{"formula": "V2Ga3Al4", "sg": "C2/m", "xc": "r2SCAN meta-GGA", "C11 [GPa]": 220, "C12 [GPa]": 68.2, "C13 [GPa]": 65.5, "C22 [GPa]": 213, "C23 [GPa]": 88.7, "C33 [GPa]": 220}
{"formula": "C₁₆H₃₆Ag₂N₈O₈", "sg": "P-1, no. 2", "xc": "r²SCAN+rVV10", "C45 [GPa]": 0.2, "C46 [GPa]": 0.6, "C56 [GPa]": 0.0}
{"formula": "Mo₃W₂", "sg": "I4/mmm, no. 139", "xc": "r2SCAN meta-GGA", "C11 [GPa]": 519, "C12 [GPa]": 180, "C13 [GPa]": 178, "C33 [GPa]": 520, "C44 [GPa]": 124, "C66 [GPa]": 124}
{"formula": "RhLa₆O₁₂", "sg": "R-3, no. 148", "xc": "r2SCAN meta-GGA", "C11 [GPa]": 197, "C12 [GPa]": 103, "C13 [GPa]": 86.8, "C33 [GPa]": 201, "C44 [GPa]": 51.6, "C14 [GPa]": 0.5}
{"formula": "BiAg₂YSe₄", "sg": "P2/m, no. 10", "xc": "r2SCAN meta-GGA", "C44 [GPa]": 26.6, "C55 [GPa]": 16.5, "C66 [GPa]": 14.2, "C15 [GPa]": 0.6, "C25 [GPa]": 0.8, "C35 [GPa]": -8.9}
{"formula": "CePO4", "sg": "P21/c", "xc": "r²SCAN+U", "C44 [GPa]": 51.2, "C55 [GPa]": 47.4, "C66 [GPa]": 47.0, "C15 [GPa]": -1.2, "C25 [GPa]": -16.4, "C35 [GPa]": -15.6}
{"formula": "La2Pd4AgSi3", "sg": "P-4m2", "xc": "r2SCAN meta-GGA", "C11 [GPa]": 172, "C12 [GPa]": 76.7, "C13 [GPa]": 113, "C33 [GPa]": 159, "C44 [GPa]": 35.7, "C66 [GPa]": 16.1}
{"formula": "AlPd₃Mn₂", "sg": "P2/m, no. 10", "xc": "r2SCAN meta-GGA", "C11 [GPa]": 269, "C12 [GPa]": 110, "C13 [GPa]": 74.8, "C22 [GPa]": 226, "C23 [GPa]": 105, "C33 [GPa]": 256}
{"formula": "Al₅AgSc₆", "sg": "Cmmm, no. 65", "xc": "r2SCAN meta-GGA", "C11 [GPa]": 169, "C12 [GPa]": 1.9, "C13 [GPa]": 76.8, "C22 [GPa]": 169, "C23 [GPa]": 74.7, "C33 [GPa]": 99.4}
{"formula": "PaO₂I", "sg": "Cmcm, no. 63", "xc": "r²SCAN+rVV10", "C11 [GPa]": 347, "C12 [GPa]": 6.9, "C13 [GPa]": 15.9, "C22 [GPa]": 36.2, "C23 [GPa]": 17.4, "C33 [GPa]": 151}
{"formula": "Mn₁₇Si₂C₄", "sg": "P2₁/m, no. 11", "xc": "r2SCAN meta-GGA", "C46 [GPa]": -10.8}
{"formula": "SnTe (tin monotelluride)", "sg": "Pnma, no. 62", "xc": "r²SCAN+rVV10", "C11 [GPa]": 50.7, "C12 [GPa]": 3.7, "C13 [GPa]": 12.2, "C22 [GPa]": 65.5, "C23 [GPa]": 29.3, "C33 [GPa]": 31.6}
{"formula": "Bi₅Sr₈Se", "sg": "I-4, no. 82", "xc": "r²SCAN+rVV10", "C16 [GPa]": -3.8}
{"formula": "NiNdB₅O₁₀", "sg": "P2₁/c, no. 14", "xc": "r²SCAN+U", "C11 [GPa]": 234, "C12 [GPa]": 109, "C13 [GPa]": 136, "C22 [GPa]": 283, "C23 [GPa]": 125, "C33 [GPa]": 279}
{"formula": "WAlO₄", "sg": "P2₁/c, no. 14", "xc": "r²SCAN+U", "C11 [GPa]": 390, "C12 [GPa]": 179, "C13 [GPa]": 147, "C22 [GPa]": 335, "C23 [GPa]": 183, "C33 [GPa]": 471}
{"formula": "PdBaSbO₆", "sg": "P312, no. 149", "xc": "r2SCAN meta-GGA", "C11 [GPa]": 170, "C12 [GPa]": 112, "C13 [GPa]": 56.3, "C33 [GPa]": 108, "C44 [GPa]": 29.6, "C15 [GPa]": -22.7}
{"formula": "MgZr2C", "sg": "P63/mmc", "xc": "r2SCAN meta-GGA", "C11 [GPa]": 204, "C12 [GPa]": 75.4, "C13 [GPa]": 31.1, "C33 [GPa]": 161, "C44 [GPa]": 2.4}
{"formula": "WSrO₂N", "sg": "P1, no. 1", "xc": "r2SCAN meta-GGA", "C45 [GPa]": 2.0, "C46 [GPa]": 1.1, "C56 [GPa]": 11.9}
{"formula": "C4H6FKN2O6S", "sg": "P-1", "xc": "r²SCAN+rVV10", "C44 [GPa]": 8.0, "C55 [GPa]": 6.2, "C66 [GPa]": 13.1, "C14 [GPa]": 5.6, "C15 [GPa]": 1.6, "C16 [GPa]": 0.4}
{"formula": "U₃O₁₀H₂", "sg": "P-1, no. 2", "xc": "r2SCAN meta-GGA", "C11 [GPa]": 107, "C12 [GPa]": 47.3, "C13 [GPa]": 43.6, "C22 [GPa]": 82.8, "C23 [GPa]": 47.1, "C33 [GPa]": 118}
{"formula": "Ti₂Mn₂CoS₈", "sg": "C2/m, no. 12", "xc": "r2SCAN meta-GGA", "C11 [GPa]": 91.8, "C12 [GPa]": 34.8, "C13 [GPa]": 33.2, "C22 [GPa]": 142, "C23 [GPa]": 40.5, "C33 [GPa]": 123}
{"formula": "C₁₄H₁₈Cl₂N₆O₆Pd", "sg": "P-1, no. 2", "xc": "r²SCAN+rVV10", "C24 [GPa]": -2.6, "C25 [GPa]": -0.6, "C26 [GPa]": 1.8, "C34 [GPa]": 1.5, "C35 [GPa]": 1.9, "C36 [GPa]": -1.7}
{"formula": "Al₅Na₁₇O₁₆", "sg": "Cm, no. 8", "xc": "r2SCAN meta-GGA", "C11 [GPa]": 116, "C12 [GPa]": 34.7, "C13 [GPa]": 38.2, "C22 [GPa]": 132, "C23 [GPa]": 43.6, "C33 [GPa]": 118}
{"formula": "Au₂Se₃O₁₀", "sg": "Cmc2₁, no. 36", "xc": "r²SCAN+rVV10", "C44 [GPa]": 6.1, "C55 [GPa]": 18.7, "C66 [GPa]": 9.3}